Calculated properties

* VAl2F4 (space group I4/mmm): DFT (LDA) net magnetic moment μ 0.32 μ_B/atom
* ordered Sc<sub>0.5</sub>Ga<sub>0.5</sub>N (space group R-3m): DFT-PBEsol calculated direct band gap 2.852 eV
* Li<sub>2</sub>TlAsI<sub>6</sub> (space group R-3), uniaxial strain ∥ [0001]: -1%: r2SCAN+SOC calculated bandgap energy 1.74 eV
* Sr<sub>3</sub>PdAs<sub>4</sub> (space group Immm), biaxially strained by +1.2% in the (001) plane: DFT-HSE06 E<sub>strain</sub> 2.275 meV/atom, mean in-plane stress (negative in compression) 1.110 GPa